Computed values

Formula & System & Method & Remark & Result \\
\hline
InP (indium phosphide) & Sb at the In position, charge +2 & DFT (PBEsol) & - & on-site force constant of Sb (in any direction) 11.1 eV/Å² \\
Al(N(CH3)2)2Cp adsorbed on Al-terminated θ-CuAl2(001) & - & r2SCAN+rVV10//rev-vdW-DF2 & the same calculation in rev-vdW-DF2 missed its lab check on binding energies & harmonic free energy of adsorption at 10 Pa (200 °C) -1.13 eV; harmonic free energy of adsorption at 10 Pa (300 °C) -0.80 eV; harmonic free energy of adsorption at 10 Pa (400 °C) -0.47 eV \\
gas-phase dissociative electron attachment e⁻ + Htfac → CH3C(O)CHC(CF2)OH + F⁻ & parent molecule: trifluoroacetylacetone (enol) & B2GP-PLYP-D3(BJ)//ωB97X-D3(BJ) & not checked against measurements & thermochemical threshold energy at 0 K 1.54 eV \\
amorphous InGaZnO_x (In/Ga/Zn molar ratio 3/1/2) & O atom (bonded to 3 In and 1 Zn; 3.78 Å from the defect) at an O vacancy (charge 0; the missing O was bonded to 2 In, 1 Ga and 1 Zn; nearest metals In at 1.5 Å, In at 1.7 Å, Ga at 2.3 Å, Zn at 2.9 Å and Ga at 3.4 Å) & DFT (r2SCAN) & such values missed their lab check; a learned potential made the glass; includes a lasting rearrangement of the glass & quadrupole coupling C_Q of ¹⁷O -1.85 MHz; field-gradient asymmetry η 0.80 \\
gas-phase dissociation AlMe2Ph → AlMe2 + Ph & - & B2GP-PLYP-D3(BJ)//ωB97X-D3(BJ) & not checked against measurements & bond dissociation energy at 0 K 4.06 eV \\
MoO2Cl2 adsorption on fluorinated bixbyite Y2O3(111), bridging F coverage 3.1 nm⁻² & coverage 0.52 per nm², reacted: split into MoO2Cl (on O and Y) and Cl (on Y), 1 Mo-Cl bond opened & ωB97M-V//r2SCAN+rVV10 & not checked against measurements; other products may be lower & reactive adsorption energy from the gas (negative if exothermic) -2.96 eV \\
(2×1)-reconstructed Si0.5Ge0.5(100) with each dimer atom capped by a single H & C atom (bonded to 3 H and N; one of 2 alike) of intact adsorbed 1,3-dimethylimidazol-2-ylidene, coverage 0.82 per nm² & HSE06 ΔSCF on r2SCAN+rVV10 geometries & one random arrangement of the alloy; at best metastable, as a reacted form is lower; a bond of the surface opens & core-level C 1s binding energy (from the vacuum level of the adsorbate-free surface, calibrated to one measured line) 291.70 eV \\
freestanding (101)-oriented tetragonal HfO2 (P42/nmc) thin film with a thickness of 6 cation layers & indexed on a 3.6 × 3.6 × 5.2 Å cell, bare, doped with 1 Nb for Hf and 1 N for O per 45 Å² cell, dopants in the middle layers & r2SCAN+rVV10 & not checked against measurements; the doped film is only metastable & shortest distance from Nb to N 1.86 Å; mean change in the bond vectors far from the dopants 0.04 Å \\
Mo Σ5 (001) twist GB (bcc) with Zn & one solute atom per 0.99 nm² & RPBE & only its sign in r2SCAN was checked against measurements & Rice-Wang change in the work of separation per solute atom (negative if embrittling) (solute at its most stable site on either fracture surface) -1.25 eV \\
thermal ALD-Ir on Ir(111) (precursor Ir(MeCp)(cod), first reactant CH3CH2I, second reactant H2) & doses: 10 Pa for 2 s then 100 Pa for 10 s then 100 Pa for 10 s, with 5 s purges, cod: 1,5-cyclooctadiene & a mean-field microkinetic model on optB88-vdW//rev-vdW-DF2 (worse than guessing on published processes) & this model missed its lab check; the model has no sink for the precursor's carbon, so any that stays limits growth; no growth of Ir, with solid C favoured; that may be false, as this functional puts deposition too far uphill & net Ir growth per cycle (100 °C) 0.00 atoms/nm²; net Ir growth per cycle (200 °C) 0.00 atoms/nm² \\
1 ML H(fcc)/Ru(0001) & surface Ru atom (bonded to 4 H and 9 Ru; 0.1 Å above the adsorbate-free surface's top heavy atom) beside intact adsorbed NH2, coverage 0.99 per nm² & RPBE ΔSCF on r2SCAN+rVV10 geometries & at best metastable, as a reacted form is lower; a bond of the surface opens & core-level Ru 3d5/2 binding energy (from the Fermi level, calibrated to one measured line) 279.98 eV; core-level Ru 3d5/2 binding-energy shift (relative to the substrate's own line) -0.02 eV \\
gas-phase reaction GaBr3(C2H4) → GaBr3 + C2H4 & - & r2SCAN-D4//PBE0-D3(BJ) & this method missed its lab check; a ligand is only loosely held & bond dissociation enthalpy at 298 K 38.2 kJ/mol \\
monoclinic hafnia & Fe interstitial, charge -1, spin 1/2, about C1 symmetry, nucleus: O with 3 Hf at 2.05 to 2.15 Å, 2.77 Å from the atom with the most spin & hybrid DFT (HSE06) & - & net p spin on the atom (in its PAW sphere) 0.014 electrons \\
an interstitial N2 molecule in amorphous In-Ga-Zn oxide (In:Ga:Zn = 2:3:1) & at a site beside a void where it rests at charge 0 as an N2 molecule, with N bonded to In at 2.53 Å, and N bonded to no metal, Fermi level at the conduction band minimum, against N2 gas & DD-PBE0 & a learned potential made the glass; not checked against measurements; without dispersion; one site in one model & formation energy (charge 0) 1.61 eV \\
the gas-phase reaction HF + cyclo[OSiH2OSiH2] → HOSiH2OSiH2F & second reactant: a molecular model of a siloxane ring of two Si; surface modeled: silica & r2SCAN-D4//ωB97X-D3(BJ) & not checked against measurements & reaction enthalpy at 298 K -170.3 kJ/mol \\
amorphous oxide of In and Ga in the atomic ratio 1:1 & O atom (bonded to 1 In and 2 Ga at 1.87 to 2.29 Å), defect-free, quenched sample 3 & DFT (r2SCAN) & such values missed their lab check; a learned potential made the glass & quadrupole coupling C_Q of ¹⁷O 5.42 MHz; field-gradient asymmetry η 0.10 \\
F atom elimination from MoF2Cl2 upon gas-phase electron capture to leave the MoFCl2⁻ anion & - & CCSD(T)//ωB97X-D3(BJ) & not checked against measurements & thermochemical threshold energy at 0 K 2.40 eV \\
tetragonal (P42/nmc) phase of ZrO2 doped with Sr on 3.12% of cation sites, with 1.56% of the O sites vacant for charge compensation & clamped to the polar phase's (111) plane at -2% biaxial strain, in its own lowest orientation, one quasi-random Zr31SrO63 cell & DFT (PBEsol) & the same calculation in r2SCAN+rVV10 missed its lab check; the tetragonal cell is distorted, and is tetragonal only on average & mean static permittivity (at fixed strain) 37.5; static permittivity normal to the film (at fixed strain, with its fourfold axis at about 55° to the film's normal) 39.2; lowest principal static permittivity (at fixed strain) 21.9; middle principal static permittivity (at fixed strain) 43.9; highest principal static permittivity (at fixed strain) 46.8 \\
InGaZnO4 in the amorphous phase & Zn atom (neighbours O at 1.89, 1.95 and 1.99 Å; H at 1.75 Å; nearest metal Ga at 2.97 Å; 1.75 Å from the defect) at an O vacancy holding one H (charge +1; as H on metal; the missing O was bonded to 1 In and 2 Zn; nearest metals Zn at 2.0 Å, In at 2.1 Å, Zn at 2.3 Å, Ga at 2.8 Å and Ga at 3.0 Å) & DFT (r2SCAN) & not checked against measurements; a learned potential made the glass; without the cell's charged background, about 0.2 eV higher per unit of positive charge; with the core hole its sign may differ & initial-state Zn 1s binding-energy shift (relative to its element's mean in the defect-free film) 0.56 eV; initial-state Zn 1s binding-energy shift (relative to the same atom without the defect) 0.97 eV \\
gas-phase dissociative ionization e⁻ + Mo(CO)5(CNMe) → Mo(CO)4(CNMe) + CO⁺ + 2 e⁻ & CNMe: methyl isocyanide & PBE0-D3(BJ)//ωB97X-D3(BJ) & not checked against measurements & thermochemical threshold energy at 0 K 15.72 eV \\
amorphous Ga-Zn oxide (Ga:Zn = 5:1) & Ga atom (with a share of the trapped electrons; neighbours O at 1.90, 1.91 and 2.09 Å; nearest metal Ga at 2.54 Å; 1.79 Å from the defect) at an O vacancy holding one H (charge -1; as H on metal; the missing O was bonded to 2 Ga and 1 Zn; nearest metals Ga at 1.2 Å, Ga at 1.8 Å, Zn at 2.5 Å, Ga at 3.3 Å and Ga at 3.3 Å) & HSE06 on r2SCAN geometries & such values missed their lab check; a learned potential made the glass; metals trap two of the electrons, and in HSE06 such forms are almost never as stable as charge +1 & quadrupole coupling C_Q of ⁷¹Ga -32.6 MHz; field-gradient asymmetry η 0.74 \\
aqueous oxidation of the Si-Si bond of SiH(OH)-SiH2 in the ring SiH(OH)(SiH2)4 (a cluster model of amorphous silicon) by HO2⁻ & 3 further explicit waters, etchant at 1 mol/L, multistep oxidation & ωB97M-V/SMD//B3LYP-D4 & this method missed its lab check; the change with temperature is unreliable & Gibbs energy barrier at 80 °C (largest rise from the reactants or any minimum reached first) 27.2 kJ/mol; log10 of the Eyring rate per bond in s⁻¹ (80 °C, 1 mol/L of etchant) 8.8 \\
reaction Ir(C2H4)2(Cp)* → Ir(C2H4)2* + (Cp)* on Al/Ir-terminated IrAl(110) & - & r2SCAN+rVV10//rev-vdW-DF2 & the same calculation in rev-vdW-DF2 missed its lab check; the path may rise further; a lower path, on which other bonds change too, may exist; only an estimate, as no saddle converged & activation barrier from the adsorbed reactant 1.40 eV; energy of the transition state relative to the gas-phase reactant 0.56 eV \\
hydroxylated α-Al2O3(0001) (15.3 bridging OH/nm²) & Al atom (bonded to 3 F, and to O of the surface) of intact adsorbed AlF3, coverage 0.73 per nm² & r2SCAN ΔSCF on r2SCAN+rVV10 geometries & its lab check passed, but had no case like this; its calibration, in a metal, may not carry over & core-level Al 2p3/2 binding energy (from the vacuum level of the adsorbate-free surface, calibrated to one measured line) 79.50 eV \\